Simulation summary

Compound, Symmetry, System, Functional, Remark, Surface energy [J/m2], measured
fluorite-type CoSi2, -, "(111)-oriented surface, 9.3 Å film", optB86b-vdW, doubtful: it includes the strain energy of another functional's geometry, 1.8, -
CdBe4S3Se2, R3m, "(11-20) surface, 5.4 Å film", r²SCAN, -, 0.4, -
TiTaNbC3, "I4mm, tetragonal", "(110)-oriented surface, 4.4 Å film", GGA-PBEsol, doubtful: it includes the strain energy of another functional's geometry, 2.0, -
GaAl3PAs3, Cm, "(010) surface, 4.0 Å film", WC, -, 0.7, -
rocksalt HfN, "Fm-3m, cubic", "(001)-oriented surface, 11.3 Å film", r²SCAN, -, 1.6, -
Cd3Hg3S3TeSe2, "P31m, trigonal", "(10-10)-oriented surface, 6.4 Å film", PET-MAD-S 1.6 (machine-learned potential), -, 0.3, -
Fe2CoMn, "P4/mmm, tetragonal", "(110)-oriented surface, 7.8 Å film", GGA-PBEsol, -, 3.0, -
AlSb, -, "(110)-oriented surface, 4.4 Å film", GGA-PBE, -, 0.5, -
ordered Sn0.5Ge0.5Se0.5Te0.5, "R3m, rhombohedral", "(11-20)-oriented surface, 4.2 Å film", DFT-LDA, -, 0.4, -
WP2, C2/m, "(100) surface, 7.4 Å film", r²SCAN, doubtful: it includes the strain energy of another functional's geometry, 1.7, -
TiWAsP, "Imm2, orthorhombic", "(010)-oriented surface, 6.6 Å film", PET-OMAD-S (machine-learned potential), -, 2.3, -
K2PdF4, I4/mmm, "(001) surface, 6.4 Å film", revPBE, doubtful, 0.2, -
Cu, Fm-3m, "(311) surface, 4.3 Å film", GGA-PBE, doubtful: it includes the strain energy of another functional's geometry, 2.0, Cu (Fm-3m): mean surface energy = 1.72 J/m² (solid at melting point)
SrTiNi2Sb2, "R3m, rhombohedral", "(11-20)-oriented surface, 6.5 Å film", GGA-PBE, -, 1.0, -
β-Ag2Te, P21/c, "(001) surface, 3.9 Å film", PET-OMat-S (machine-learned potential), -, 0.2, -
MoNbAs2, "P-3m1, trigonal", "(10-10)-oriented surface, 8.6 Å film", GGA-PBE, -, 1.4, -
cubic SrSi2, -, "(001)-oriented surface, 8.2 Å film", r2SCAN+D3(BJ), -, 1.1, -
MgCuAs, "P4/nmm, tetragonal", "(001)-oriented surface, 6.2 Å film", GGA-PBE, doubtful: it includes the strain energy of another functional's geometry, 0.5, -
antifluorite Li2Se, -, "(111)-oriented surface, 10.3 Å film", GGA-PBEsol, -, 0.3, -
LaCu2Si2, I4/mmm, "(100) surface, 4.2 Å film", r²SCAN, -, 1.5, -
SrCa, P4/mmm, "(110) surface, 14.4 Å film", r2SCAN+D4, doubtful: it includes the strain energy of another functional's geometry, 0.4, -
ordered Hf0.5Zr0.5O2, "Pmmn, orthorhombic", "(010)-oriented surface, 3.6 Å film", MACE-MPA-0 (machine-learned potential), -, 0.8, -
PbZnS2, Cm, "(010) surface, 3.7 Å film", PET-OMAD-S (machine-learned potential), -, 0.1, -
AlNO4, "I-4, tetragonal", "(100)-oriented surface, 9.2 Å film", r2SCAN+rVV10, doubtful: it includes the strain energy of another functional's geometry, -0.4, -
L12 Ag3Au, "Pm-3m, cubic", "(111)-oriented surface, 4.8 Å film", EAM (force field), -, 0.9, -
CoNiGeSi, "P21/m, monoclinic", "(010)-oriented surface, 6.5 Å film", DFT-LDA, doubtful: it includes the strain energy of another functional's geometry, 2.2, -
TiNbCN, "R3m, rhombohedral", "(11-20)-oriented surface, 4.6 Å film", PET-OMAD-S (machine-learned potential), -, 3.3, -
CoAl2, P-3m1, "(11-20) surface, 6.9 Å film", MEAM (force field), -, 1.5, -
HfO2, Pca21, "(100) surface, 5.3 Å film", PW91, "doubtful: the cells may differ in a second way, such as a distortion that only some of them made, so their differences needn't come from the stated change", 1.2, -
ordered Sn0.5Si0.5O2, "Cmmm, orthorhombic", "(010)-oriented surface, 6.5 Å film", r²SCAN, -, 1.2, -
TiMo, "Cmmm, orthorhombic", "(010)-oriented surface, 9.3 Å film", GGA-PBEsol, doubtful: it includes the strain energy of another functional's geometry, 2.5, -
LiZn3, "P63/mmc, hexagonal", "(0001)-oriented surface, 8.6 Å film", MACE-MPA-0 (machine-learned potential), -, 0.7, -